{"formula": "cubic V6GeSb", "sg": "No. 200", "case": "Zn at the Ge position, 1 in every 4 substituted", "xc": "r2SCAN meta-GGA", "D(E) averaged from about 0.4 eV below to about 0.4 eV above EF [states/eV per atom]": 1.136}